DFT results

[r²SCAN] B2NP(11-20) surface [R3m, rhombohedral], 7.2 Å film: specific surface energy = 0.57 J/m^2
[MACE-MPA-0 (machine-learned potential)] tetragonal HfO2(100) surface, 10.7 Å film: specific surface energy = 1.01 J/m^2
[PET-OMat-S (machine-learned potential)] LaNiSi(100) surface [I4_1md, tetragonal], 6.3 Å film: specific surface energy = 1.18 J/m^2
[GGA-PBE] In3AsP2 [P4mm], (110) surface, 11.3 Å film: specific surface energy = 0.29 J/m^2
[GGA-PBEsol] AuGaO3(010) surface [Cc, monoclinic], 6.3 Å film: specific surface energy = 0.63 J/m^2
[BKS (force field)] SiO2(110) surface [I-4, tetragonal], 6.2 Å film (remark: doubtful): specific surface energy = 2.48 J/m^2; vs lab value: SiO2 (phase not stated): mean surface energy = 0.3 J/m²
[MACE-MPA-0 (machine-learned potential)] WMo(010) surface [Cmmm, orthorhombic], 4.5 Å film: specific surface energy = 2.82 J/m^2
[r²SCAN] LaBiOSe2(101) surface [P4/nmm, tetragonal], 7.9 Å film (remark: doubtful: it includes the strain energy of another functional's geometry): specific surface energy = 0.62 J/m^2
[DFT-LDA] roquesite (CuInS2), (110) facet, 5.8 Å film (remark: doubtful: it includes the strain energy of another functional's geometry): specific surface energy = 0.61 J/m^2
[PET-MAD-S 1.6 (machine-learned potential)] HgPbSTe [R3m], (11-20) surface, 4.8 Å film: specific surface energy = 0.18 J/m^2
[DFT-LDA] MgCdZn2O4(010) surface [Amm2, orthorhombic], 11.8 Å film (remark: doubtful: it includes the strain energy of another functional's geometry): specific surface energy = 2.63 J/m^2
[GGA-PBE] CdSe [Fm-3m], (001) surface, 8.6 Å film: specific surface energy = 0.23 J/m^2